Computed values

RPBE predicts that NH2 adsorbed on bare TiC(100) (coverage 0.82 per nm², intact) has a shortest bond from adsorbate N to surface Ti of 2.19 Å.